Calculated properties

At the r2SCAN meta-GGA level, a Ga atom (neighbours O at 1.87, 1.87, 1.92, 2.02 and 2.21 Å; nearest metal Zn at 2.91 Å; 2.2 Å from the defect) at interstitial H (charge 0; as H on metal; nearest metals Zn at 1.9 Å, In at 2.2 Å, Ga at 2.2 Å, Ga at 3.1 Å and Ga at 3.3 Å) in amorphous mixed oxide of indium, gallium and zinc in the atomic proportions 1:3:2 (remark: a learned potential made the glass; the structure isn't a minimum in HSE06; this form is never the stable one in HSE06) shows a l = 0 component of the spin population in the atom's PAW augmentation sphere of -0.006 electrons, a p-orbital spin population in the atom's PAW sphere of -0.007 electrons and a net spin of d character in the atom's projector augmented-wave sphere of 0.002 electrons. According to r2SCAN+rVV10, a free-standing (100) film of 6 cation layers cut from monoclinic (P21/c) Hf0.5Zr0.5O2 (Hf and Zr in alternate planes, with 1 × (O added as a peroxide) on each face per 27 Å² cell) (remark: not checked against measurements) has an average bond length of 2-fold coordinated O at the surface with the lower vacuum level of 1.96 Å, an average Bader charge of O bonded to 2 cations at the surface with the lower vacuum level of -1.19 e, an average bond length of 4-fold coordinated O at the surface with the lower vacuum level of 2.23 Å, an average Bader charge of O bonded to 4 cations at the surface with the lower vacuum level of -1.36 e, a mean bond length of peroxide O bound to 2 cations (at the face with the lower vacuum level) of 2.19 Å and a mean Bader charge of peroxide O bound to 2 cations (at the face with the lower vacuum level) of -0.65 e.